amorphous gallium zinc oxide with an atomic Ga:Zn ratio of 5:1, O atom (bonded to 3 Ga; 3.89 Å from the defect) at an O vacancy with one H 2.4 Å away (charge -1; as H on metal; the missing O was bonded to 2 Ga and 1 Zn; the metals nearest to the vacant site are Ga at 1.5 Å, Zn at 1.7 Å, Ga at 2.1 Å, Ga at 2.6 Å and Ga at 2.9 Å)
functional: DFT (r2SCAN)
remark: such values missed their lab check; a learned potential made the glass; metals trap two of the electrons
quadrupole coupling C_Q of ¹⁷O: 5.55 MHz
field-gradient asymmetry η: 0.37

a-In–Ga–Zn–O with cation ratio In:Ga:Zn = 3:1:1, O atom (bonded to 3 In and 1 Ga; 2.78 Å from the defect) at an O vacancy with one H 4.0 Å away (charge -1; as H on metal; the missing O was bonded to 2 In and 2 Zn; the metals nearest to the vacant site are Ga at 1.6 Å, In at 1.6 Å, Zn at 2.1 Å, Ga at 3.2 Å and Zn at 3.4 Å)
functional: HSE06 on r2SCAN geometries
remark: such values missed their lab check; a learned potential made the glass; it may ionize in a larger cell; metals trap two of the electrons, and in HSE06 such forms are almost never as stable as charge +1; the sign means little, as η is near 1
quadrupole coupling C_Q of ¹⁷O: 1.28 MHz

amorphous In-Ga-Zn oxide (In:Ga:Zn = 3:2:1), O atom (bonded to 2 In and 1 Ga at 1.88 to 2.28 Å), defect-free, quenched sample 5
functional: r2SCAN with semicore states
remark: such values missed their lab check; a learned potential made the glass
quadrupole coupling C_Q of ¹⁷O: 5.34 MHz

a-In–Ga–Zn–O with cation ratio In:Ga:Zn = 1:1:4, O atom (bonded to 1 In, 1 Ga and 2 Zn; to 1 In, 1 Ga and 1 Zn without the defect; 3.20 Å from the defect) at an O vacancy holding one H (charge -1; as H on metal; the missing O was bonded to 1 In, 1 Ga and 2 Zn; nearest metals Ga at 1.9 Å, Zn at 2.1 Å, In at 2.4 Å, Zn at 2.6 Å and In at 3.3 Å)
functional: LAK on r2SCAN geometries
remark: such values missed their lab check; a learned potential made the glass; it may ionize in a larger cell; metals trap two of the electrons, and in HSE06 such forms are almost never as stable as charge +1; the sign means little, as η is near 1
quadrupole coupling C_Q of ¹⁷O: -3.07 MHz

amorphous gallium zinc oxide with an atomic Ga:Zn ratio of 2:1, O atom (bonded to 2 Ga and 1 Zn at 1.81 to 1.98 Å), defect-free, quenched sample 4
functional: r2SCAN with semicore states
remark: such values missed their lab check; a learned potential made the glass
quadrupole coupling C_Q of ¹⁷O: 5.13 MHz

a-In–Ga–Zn–O with cation ratio In:Ga:Zn = 2:3:1, O atom (bonded to 1 In, 2 Ga and 1 Zn; 3.55 Å from the defect) at interstitial H (charge +1; as a hydroxyl; nearest metals Ga at 2.3 Å, Zn at 2.5 Å, In at 2.6 Å, Ga at 3.0 Å and In at 3.2 Å)
functional: DFT (r2SCAN)
remark: such values missed their lab check; a learned potential made the glass
quadrupole coupling C_Q of ¹⁷O: 3.77 MHz
field-gradient asymmetry η: 0.38

amorphous In-Ga oxide (In:Ga = 1:1), O atom (bonded to 3 Ga; 3.34 Å from the defect) at an O vacancy (charge 0; the missing O was bonded to 1 In and 2 Ga; nearest metals In at 1.3 Å, Ga at 1.6 Å, In at 3.5 Å, Ga at 3.5 Å and Ga at 3.5 Å)
functional: HSE06 on r2SCAN geometries
remark: such values missed their lab check; a learned potential made the glass; includes a lasting rearrangement of the glass
quadrupole coupling C_Q of ¹⁷O: 5.26 MHz

amorphous gallium zinc oxide with an atomic Ga:Zn ratio of 1:1, O atom (bonded to 2 Ga and 1 Zn; 2.74 Å from the defect) at interstitial H (charge -1; as a hydroxyl; nearest metals Zn at 2.4 Å, Zn at 2.5 Å, Ga at 2.6 Å, Ga at 2.7 Å and Zn at 2.7 Å)
functional: DFT (r2SCAN)
remark: such values missed their lab check; a learned potential made the glass; metals trap two of the electrons; includes a lasting rearrangement of the glass
quadrupole coupling C_Q of ¹⁷O: 5.99 MHz
field-gradient asymmetry η: 0.70

amorphous In-Ga oxide (In:Ga = 1:2), O atom (bonded to 3 Ga; 3.91 Å from the defect) at interstitial H (charge -1; as a hydroxyl; nearest metals Ga at 2.4 Å, In at 2.7 Å, Ga at 2.8 Å, Ga at 3.1 Å and Ga at 3.2 Å)
functional: HSE06 on r2SCAN geometries
remark: such values missed their lab check; a learned potential made the glass; metals trap two of the electrons, and in HSE06 such forms are almost never as stable as charge +1; includes a lasting rearrangement of the glass
quadrupole coupling C_Q of ¹⁷O: 6.73 MHz

amorphous In-Zn oxide (In:Zn = 2:1), O atom (bonded to 2 In and 2 Zn; to 3 In and 1 Zn without the defect; 3.22 Å from the defect) at interstitial H (charge -1; as a hydroxyl; nearest metals Zn at 2.5 Å, In at 2.6 Å, In at 2.6 Å, Zn at 2.7 Å and In at 2.9 Å)
functional: HSE06 on r2SCAN geometries
remark: such values missed their lab check; a learned potential made the glass; it may ionize in a larger cell; metals trap two of the electrons, and in HSE06 such forms are almost never as stable as charge +1; includes a lasting rearrangement of the glass
quadrupole coupling C_Q of ¹⁷O: 2.76 MHz

a-In–Ga–Zn–O with cation ratio In:Ga:Zn = 2:1:3, O atom (bonded to 2 In and 2 Zn; 4.00 Å from the defect) at interstitial H (charge +1; as a hydroxyl; nearest metals In at 2.5 Å, In at 2.7 Å, In at 2.8 Å, Zn at 2.9 Å and Zn at 3.1 Å)
functional: LAK on r2SCAN geometries
remark: such values missed their lab check; a learned potential made the glass
quadrupole coupling C_Q of ¹⁷O: 3.28 MHz

amorphous indium gallium oxide with an atomic In:Ga ratio of 2:1, O atom (bonded to 2 In and 2 Ga; 3.82 Å from the defect) at interstitial H (charge +1; as a hydroxyl; nearest metals In at 2.5 Å, In at 2.7 Å, Ga at 2.7 Å, In at 2.7 Å and In at 2.9 Å)
functional: HSE06 on r2SCAN geometries
remark: such values missed their lab check; a learned potential made the glass
quadrupole coupling C_Q of ¹⁷O: -2.07 MHz